DFT results

formula & method & remark & bond strength as the dissociation enthalpy at T = 298 K [kJ mol⁻¹] \\
\hline
gas-phase reaction Li(OEt) → Li + OEt & CCSD(T)//PBE0-D3(BJ) & not checked against measurements & 380.7 \\